Simulation summary

| Formula | Symmetry | Method | Mean Bader charge (C) [e] | Mean Bader charge (H) [e] | Mean Bader charge (O) [e] | Mean Bader charge (N) [e] |
|---|---|---|---|---|---|---|
| triclinic C$_{20}$H$_{17}$NO$_{2}$ | P1 | r2SCAN+rVV10 | 0.14 | 0.05 | -1.14 | -1.27 |